DFT-r2SCAN run on Fe10GaB3 (Fm-3m) finished: magnetic moment on the gallium atom = -0.08 Bohr magnetons, magnetic moment on the boron atom = -0.22 Bohr magnetons
r2SCAN+U run on YbV(AsO4)2 (C2/m) finished: magnetic moment on the ytterbium atom = -0.76 Bohr magnetons, magnetic moment on the vanadium atom = 1.37 Bohr magnetons
r2SCAN+U run on CeMnO4 (I-4m2) finished: magnetic moment on the manganese atom = 2.79 Bohr magnetons
DFT-r2SCAN run on TiCo2 (P63/mmc) finished: magnetic moment on the titanium atom = -0.78 Bohr magnetons
r2SCAN+U+rVV10 run on V3TeI4Br3 (P1) finished: magnetic moment on the tellurium atom = -0.17 Bohr magnetons
DFT-r2SCAN run on ScCo2Al (Pmma) finished: magnetic moment on the scandium atom = -0.16 Bohr magnetons
r2SCAN+U run on LiBaFeF6 (P312) finished: magnetic moment on the iron atom = 4.09 Bohr magnetons, magnetic moment on the fluorine atom = 0.09 Bohr magnetons
r2SCAN+U run on CuFeCrO4 (P4122) finished: magnetic moment on the copper atom = -0.64 Bohr magnetons, magnetic moment on the iron atom = 3.97 Bohr magnetons
DFT-r2SCAN run on TiNi14Cu (P4/mmm) finished: magnetic moment on the titanium atom = -0.26 Bohr magnetons
DFT-r2SCAN run on CrAmS3 (Pnma) finished: magnetic moment on the chromium atom = 2.73 Bohr magnetons, magnetic moment on the americium atom = 6.06 Bohr magnetons
r2SCAN+U run on Mg30NiCoO32 (P4/mmm) finished: magnetic moment on the nickel atom = -1.69 Bohr magnetons, magnetic moment on the cobalt atom = 2.61 Bohr magnetons
r2SCAN+U+rVV10 run on HgCoF2 (R-3m) finished: magnetic moment on the cobalt atom = 2.65 Bohr magnetons, magnetic moment on the fluorine atom = 0.08 Bohr magnetons
DFT-r2SCAN run on Mn2RhPt5 (Pbam) finished: magnetic moment on the manganese atom = 4.02 Bohr magnetons, magnetic moment on the rhodium atom = 0.13 Bohr magnetons
DFT-r2SCAN run on Sc2Mn5AlB2 (P4/mbm) finished: magnetic moment on the scandium atom = -0.35 Bohr magnetons, magnetic moment on the aluminum atom = -0.11 Bohr magnetons, magnetic moment on the boron atom = -0.25 Bohr magnetons
DFT-r2SCAN run on La3YSn2 (Ibam) finished: magnetic moment on the yttrium atom = 0.49 Bohr magnetons, magnetic moment on the tin atom = -0.03 Bohr magnetons
DFT-r2SCAN run on LaVS3 (Pnma) finished: magnetic moment on the vanadium atom = 1.68 Bohr magnetons